According to BEEF-vdW, the CoRuSi2Ta2 (11-20) surface (R-3m, no. 166) (3.9 Å thick film) has a density of states within about 0.2 eV of the Fermi level of 1.065 states/eV per atom.